Formula; Space group; Theory; Remark; Energy of formation [eV per atom]
InNSn2; R-3m; r2SCAN; -; 0.3
Hf4Pd; I4/mmm; OFR2; -; -0.3
HfZr2; I4/mmm; PBEsol; -; 0.0
CGeSi4; P3m1; PBEsol; -; 0.3
CsIrTe2; P63/mmc; LDA; -; -0.5
YCuSe2; P3m1; r2SCAN; -; -1.4
BaHfNbO6Sr; F-43m; PBEsol; -; -3.1
BeHgS2; Pmc21; LDA; -; -0.7
ordered SrAgSi0.5Ge0.5; P4mm; r2SCAN; -; -0.4
Tl7InS4; P3m1; HSE06; -; -0.4
GeRhV; F-43m; HSE06; -; -0.6
Pb3Se2Te2Zn; R3m; LDA; doubtful: it includes the strain energy of another functional's geometry; -0.4